compound; theory; remark; result
Ta0.64Al0.36Ox glass; r²SCAN with HSE06's shift; a learned potential made the glass; "calculated Eg (Tauc) 4.86 eV; refractive index n at λ = 633 nm 1.973"
aluminum calcium silicon oxynitride glass (Al0.34Ca0.34Si0.32O0.89N0.4); r²SCAN with HSE06's shift; a learned potential made the glass; "calculated Eg (Tauc) 4.90 eV; refractive index n at λ = 633 nm 1.779"
amorphous Hf62Al38 oxide; r²SCAN with HSE06's shift; a learned potential made the glass; "calculated Eg (Tauc) 5.61 eV; refractive index n at λ = 633 nm 1.964"
Se0.41Si0.23As0.18Te0.18 glass; r²SCAN with HSE06's shift; "a learned potential made the glass; this method failed a lab check: Tauc gap, between like materials"; calculated Eg (Tauc) 1.42 eV
Se0.41Sb0.35As0.24 glass; r²SCAN with HSE06's shift; "a learned potential made the glass; this method failed a lab check: Tauc gap, between like materials"; calculated Eg (Tauc) 0.854 eV
ZrTiOx glass (Zr:Ti = 58:42); r²SCAN with HSE06's shift; a learned potential made the glass; "calculated Eg (Tauc) 4.23 eV; refractive index n at λ = 633 nm 2.314"
amorphous La30Y28Zr23Sr19 oxide; r²SCAN with HSE06's shift; a learned potential made the glass; "calculated Eg (Tauc) 5.12 eV; refractive index n at λ = 633 nm 2.015"
Al0.42Mg0.34Ti0.16Hf0.08Ox glass; r²SCAN with HSE06's shift; a learned potential made the glass; "calculated Eg (Tauc) 4.79 eV; refractive index n at λ = 633 nm 1.824"
Zr0.65Ta0.24Ti0.11Ox glass; r²SCAN with HSE06's shift; a learned potential made the glass; "calculated Eg (Tauc) 4.53 eV; refractive index n at λ = 633 nm 2.223"
aluminum silicon oxynitride glass (Al0.62Si0.38O0.793N0.598); r²SCAN with HSE06's shift; a learned potential made the glass; "calculated Eg (Tauc) 5.03 eV; refractive index n at λ = 633 nm 1.801"
amorphous Al65Si35 oxide; r²SCAN with HSE06's shift; a learned potential made the glass; "calculated Eg (Tauc) 5.98 eV; refractive index n at λ = 633 nm 1.612"
amorphous Ge47Te28Se25; r²SCAN with HSE06's shift; "a learned potential made the glass; this method failed a lab check: Tauc gap, between like materials"; calculated Eg (Tauc) 0.669 eV
Hf-Zr-O glass (cation ratio Hf:Zr = 95:5); r²SCAN with HSE06's shift; a learned potential made the glass; "calculated Eg (Tauc) 5.42 eV; refractive index n at λ = 633 nm 2.104"
zirconium aluminum oxynitride glass (Zr0.66Al0.34O1.286N0.363); r²SCAN with HSE06's shift; a learned potential made the glass; "calculated Eg (Tauc) 3.86 eV; refractive index n at λ = 633 nm 2.201"
Sr0.47Al0.34Hf0.19Ox glass; r²SCAN with HSE06's shift; a learned potential made the glass; "calculated Eg (Tauc) 5.09 eV; refractive index n at λ = 633 nm 1.790"
silicon aluminum oxynitride glass (Si0.76Al0.24O1.061N0.546); r²SCAN with HSE06's shift; a learned potential made the glass; "calculated Eg (Tauc) 5.48 eV; refractive index n at λ = 633 nm 1.700"